Calculated properties

PBEsol on HSE06 geometries gives the Li–Li complex (LiGa–LiGa) in beta-gallium sesquioxide (charge -1, spin 1/2, on the Ga site with 4 O at a mean 1.84 Å and the Ga site with 4 O at a mean 1.84 Å, about C2 symmetry, nucleus: Li with 4 O at 1.87 to 2.10 Å, part of the defect, 1.91 Å from the atom with the most spin, mean of 2 alike) (remark: the sign means little, as η is near 1) a ⁷Li quadrupolar coupling constant CQ of -0.23 MHz.